First-principles data

Calculations on the band of the skeletal bend at C bonded to three C and Ru (the 2nd highest in wavenumber of 3 such; 2 modes per cell) at the reacting site after the step Ru(dmbd)(CO)3 → Ru(dmbd)(CO)2* + CO* (dmbd = 2,3-dimethylbutadiene) on bare molybdenum (110) substrate (1.1 nm² per periodic cell) with rev-vdW-DF2 (remark: such values missed their lab check in r2SCAN+rVV10; the product may have lower forms) yield a harmonic wavenumber (intensity-weighted mean) of 482 cm-1.
Calculations on the band of the antisymmetric deformation of SiH3 bonded to Si (mixed with the antisymmetric deformation of SiH3 bonded to Ge; 2 modes per cell) at the reacting site after the step Si2H6(g) → SiH3* + SiH3* (at two bonded surface atoms (bare Si and bare Ge)) on otherwise hydrogen-covered silicon (110) face (1.3 nm² per periodic cell) with DFT-PBEsol (remark: the product may have lower forms) yield a harmonic wavenumber (intensity-weighted mean) of 873 cm-1.
With rev-vdW-DF2, we obtain for the band of the antisymmetric N-H stretch of hydrogen-bonded NH2 bonded to Si (one mode per cell) at the reacting site before the step N-H* + SiMe3(NMe2) → N-SiMe3* + HNMe2 on a-Si$_3$N$_4$ with NH$_2$ and NH surface densities of 4.3 and 4.3 nm⁻² (1.2 nm² per periodic cell) (remark: such values missed their lab check in r2SCAN+rVV10; one small patch, and a learned potential made the glass) a harmonic wavenumber of 3533 cm-1.
With rev-vdW-DF2, we obtain for the band of the antisymmetric Hf-O stretch of O bonded to three Hf and Ru (one mode per cell) at the reacting site after the step O-H* + Ru(EtCp)(dmpd) → O-Ru(EtCp)* + Hdmpd (dmpd = 2,4-dimethylpentadienyl) on hydroxylated monoclinic HfO2(-111), with 2.3 terminal OH and 2.3 bridging OH per nm² (1.3 nm² cell) (remark: such values missed their lab check in r2SCAN+rVV10; the product may have lower forms; less sure, as it couples to atoms that were held) a harmonic wavenumber of 606 cm-1.
With rev-vdW-DF2, we obtain for the band of the umbrella of CH3 bonded to C (mixed with the wag of CH2 bonded to C and N; 2 modes per cell) at the reacting site after the step O-H* + SiMe3(NEt2) → O-SiMe2(NEt2)* + CH4 on amorphous SiO2 with 4.1 OH per nm² (1.5 nm² cell) (remark: such values missed their lab check in r2SCAN+rVV10; one small patch, and a learned potential made the glass; the product may have lower forms) a harmonic wavenumber (intensity-weighted mean) of 1354 cm-1.
With r2SCAN+rVV10, we obtain for the band of the rock of CH3 bonded to C (mixed with the rock of CH2 bonded to C and N; the lower in wavenumber of 2 such; 2 modes per cell) at the reacting site after the step N-H* + Hf(NEtMe)4 → N-Hf(NEtMe)3* + HNEtMe on AlN(10-10), with one NH2 on each top Al and one H on each top N (0.9 nm² cell) (remark: noisy force constants; the product may have lower forms) a harmonic wavenumber (intensity-weighted mean) of 788 cm-1 and a harmonic wavenumber with D in place of H of 581 cm-1.
With RPBE at r2SCAN's lattice, we obtain for the O$_\text{i}$-Si$_\text{Al}$ associate in α-Al$_2$O$_3$ [R$\bar{3}$c] (charge -1, C1 symmetry, local vibrational mode: the 2nd highest of 2, mostly of atoms other than the defect's Si and O) (remark: its lab check passed, but had no case like this) a harmonic wavenumber (80-site cell, one k-point) of 953 cm-1.
With r2SCAN+rVV10, we obtain for the band of the O-H stretch of hydrogen-bonded OH bonded to Ga and In (the higher in wavenumber of 2 such; one mode per cell) at the reacting site before the step O-SiH2(NEt2)* + H2O → O-SiH2(OH)* + HNEt2 (earlier: SiH2(NEt2)2 binds at O-H and loses NEt2 as HNEt2) on a-InGaZnO$_4$ with 6.9 surface OH sites per nm² (1.2 nm² per periodic cell) (remark: such values missed their lab check in r2SCAN+rVV10; one small patch, and a learned potential made the glass) a harmonic wavenumber of 3412 cm-1 and a harmonic wavenumber with D in place of H of 2489 cm-1.
With r2SCAN+rVV10, we obtain for a loss peak (mostly the S-H stretch of hydrogen-bonded SH2 bonded to Zn) in the infrared difference spectrum (after less before, reacting groups only, field normal to the surface, 20 cm-1 line width) of the step S-H* + HfCl4 → S-HfCl3* + HCl on zinc-blende ZnS(110), with one H2S for each top Zn, a third of them split into SH and H (1.2 nm² cell) (remark: the product may have lower forms) a harmonic wavenumber of 2259 cm-1.
With DFT-PBEsol, we obtain for the band of the rock of CH3 bonded to N (mixed with the antisymmetric N-C stretch of CH3 bonded to N; the 3rd highest in wavenumber of 3 such; 2 modes per cell) at the reacting site after the step SiMe3* → SiMe2* + Me* (earlier: SiMe3(NMe2) dissociates at its bond to NMe2) on bare Ru(0001) (1.0 nm² cell) (remark: such values missed their lab check in r2SCAN+rVV10; the product may have lower forms) a harmonic wavenumber (intensity-weighted mean) of 1013 cm-1.
With r2SCAN+rVV10, we obtain for the band of the symmetric C-H stretch of CH2 bonded to C and Ir (one mode per cell) at the reacting site after the step Pt(MeCp)Me3 → C9H15Pt* + H* (Pt(MeCp)Me3 dissociates at a C-H bond of the ring's methyl) on bare iridium (111) substrate (1.0 nm² per periodic cell) (remark: such values missed their lab check in r2SCAN+rVV10; the product may have lower forms) a harmonic wavenumber of 3057 cm-1, an anharmonic wavenumber (Morse estimate) of 2925 cm-1 and a harmonic wavenumber with D in place of H of 2220 cm-1.
Calculations on the band of the Rh-H stretch of RhH bonded to 9 Rh and Si (one mode per cell) at the reacting site before the step SiH2Cl* → SiH2* + Cl* (earlier: SiH2Cl2 dissociates at its bond to Cl) on bare rhodium (111) substrate (1.0 nm² per periodic cell) with r2SCAN+rVV10 (remark: such values missed their lab check in r2SCAN+rVV10) yield a harmonic wavenumber of 1952 cm-1, an anharmonic wavenumber (Morse estimate) of 1884 cm-1 and a harmonic wavenumber with D in place of H of 1386 cm-1.
Calculations on the band of the symmetric C-H stretch of CH2 bonded to C and N (one mode per cell) at the reacting site after the step Si-H* + Hf(NEtMe)4 → Si-Hf(NEtMe)3* + HNEtMe on dimerized 2×1 (100) surface of Si$_{0.5}$Ge$_{0.5}$ with one hydrogen atom chemisorbed on each dimer atom (1.2 nm² per periodic cell) with DFT-PBEsol (remark: one random arrangement of the alloy; the product may have lower forms) yield a harmonic wavenumber of 2833 cm-1.
With HSE06 at r2SCAN's lattice, we obtain for the Si$_\text{Zn}$-Li$_\text{Zn}$ associate in wurtzite ZnO (charge +1, Cs symmetry, local vibrational mode: the 3rd highest of 8 found about its light atoms) (remark: its lab check passed, but had no case like this; further local modes may be missing) a harmonic wavenumber of 832 cm-1.
With HSE06 at r2SCAN's lattice, we obtain for the P$_\text{Si}$-P$_\text{C}$ associate in 4H-SiC (4H polytype, charge 0, Cs symmetry, local vibrational mode: the highest of 3, mostly of atoms other than the defect's P, in a phonon gap) (remark: its lab check passed, but had no case like this) a harmonic wavenumber of 725 cm-1.